Simulation summary

## AlBaBiO6Pb (F-43m)
SevenNet-l3i5 (machine-learned potential) results
highest zone-centre vibration of the computed cell: 678.6 cm⁻¹

## RuPt$_{2}$NiAl$_{4}$ (#139)
PBEsol results
density of states within about 0.4 eV of the Fermi level: 0.337 states/eV per atom